We ran transition-state theory on r2SCAN+rVV10 on the reaction Hf(NMe2)4 → HfC8H24N4(H)* (in which the surface's O-H bond parts, with what it took from the surface in brackets; Hf(NMe2)4 = tetrakis(dimethylamido)hafnium) at a full inhibitor layer of aniline (bound by aniline + OH* → C6H6N* + H2O; 4.2 per nm²) on amorphous HfO2 film surface with an areal OH density of 6.7/nm² (1.19 nm² periodic slab, gas held at 10 Pa) (remark: not checked against measurements; a product has no bond to the surface, and might desorb; one patch of a glass that a learned potential made; with estimated vibrations) and found that its log10 of the backward rate constant (s⁻¹) at 250 °C is 4.9.